DFT results

Compound; Space group; Case; Method; Remark; Result
calcium indate; Fd-3m; under biaxial strain of -3.6% in the (001) plane; r2SCAN; -; "strain-induced change in total energy 14.14 meV atom⁻¹; mean biaxial stress (tension positive) -4.567 GPa"
alpha-Ga2O3; R-3c; -1.2% biaxial strain in the (10-10) plane; r2SCAN; -; "strain-induced change in total energy 3.515 meV atom⁻¹; mean biaxial stress (tension positive) -4.913 GPa"
wurtzite silicon carbide; -; [1-100], [0001] shear strain component = +1.5%; PBEsol; -; "strain-induced change in total energy 1.089 meV atom⁻¹; τ 2.248 GPa"
PbCuAsO4; P-1; under biaxial strain of -1.5% in the (001) plane; PBEsol; -; "strain-induced change in total energy 2.030 meV atom⁻¹; mean biaxial stress (tension positive) -1.497 GPa"
Sn2ZrS4Se2; P3m1; uniaxial ε_[11-20] = +3%, ε_⊥ = 0; optB88-vdW; -; "strain-induced change in total energy 7.434 meV atom⁻¹; stress along the uniaxial loading direction (positive for tension) 3.102 GPa"
β-MoGe2; I4/mmm; +1.6% uniaxial strain along [001], other dimensions held; SevenNet-0 (machine-learned potential); -; "strain-induced change in total energy 2.963 meV atom⁻¹; stress along the uniaxial loading direction (positive for tension) 3.664 GPa"
Zn2MgO3; I4/mmm; (001) plane strained biaxially by +2.25%, remaining dimensions unchanged; rigid-ion Morse (force field); -; "strain-induced change in total energy 11.19 meV atom⁻¹; mean biaxial stress (tension positive) 8.024 GPa"
scandium tantalate; C2/c; under biaxial strain of -2.4% in the (001) plane; PET-OMat-S+D3(BJ) (machine-learned potential); -; "strain-induced change in total energy 10.20 meV atom⁻¹; mean biaxial stress (tension positive) -6.421 GPa"
3R-molybdenum disulfide; -; uniaxial ε_[11-20] = +3%, ε_⊥ = 0; GFN1-xTB (tight binding); doubtful: it relaxed to a cell whose proportions differ from the given one's by over 8%; "strain-induced change in total energy 7.001 meV atom⁻¹; stress along the uniaxial loading direction (positive for tension) 4.061 GPa"
B20 cobalt monosilicide; P213; uniaxial [111] strain of +1.5%; PBEsol; -; "strain-induced change in total energy 2.382 meV atom⁻¹; stress along the uniaxial loading direction (positive for tension) 4.749 GPa"
Al2ScN3; I-4m2; uniaxial [100] strain of -2.25%; r2SCAN; -; "strain-induced change in total energy 5.147 meV atom⁻¹; stress along the uniaxial loading direction (positive for tension) -6.220 GPa"
Hf2SiO; P63/mmc; under biaxial strain of +1.5% in the (0001) plane; PET-OMat-S (machine-learned potential); -; "strain-induced change in total energy 4.451 meV atom⁻¹; mean biaxial stress (tension positive) 2.677 GPa"